With DFT-r2SCAN, we obtain for a complex of added fluorine and a trivalent silicon center (back-bonded to three C) near the interface in Al2O3-covered 4H-SiC(0001) (0.9 Å into the 4H-SiC from interface 1, the Si face, (0001), of 4H-SiC against Al2O3) (remark: one site in one model; the site was built around H, so may be tight; a lower structure may be missing; includes a wider rearrangement of the stack; not checked against measurements) a binding energy (positive if bound) relative to interstitial F 4.8 Å into the 4H-SiC (Fermi level at mid-gap of 4H-SiC) of 6.05 eV and a binding energy (positive if bound) relative to interstitial F 4.8 Å into the 4H-SiC (Fermi level at the CBM of 4H-SiC) of 4.27 eV.